First-principles data

PBEsol on r2SCAN+rVV10 geometries predicts that an unsupported 3-cation-layer ZrO2 (011) slab cleaved from the centrosymmetric orthorhombic Pbcn phase (bare slab, Miller indices for a 5.0 × 5.6 × 5.2 Å cell) (remark: not checked against measurements) has a relative energy of the parent bulk polymorph, referenced to bulk monoclinic P21/c of 159.5 meV per cation.

PBEsol on r2SCAN+rVV10 geometries predicts that a free-standing Hf0.5Zr0.5O2 slab (parent phase: tetragonal P42/nmc, orientation: (112), cation layers: 3) (indices based on a 3.6 × 3.6 × 5.2 Å unit cell, Hf and Zr ordered on alternate planes, no adsorbates, symmetry fixed) (remark: not checked against measurements) has a relative energy of the parent bulk polymorph, referenced to bulk monoclinic P21/c of 106.6 meV per cation.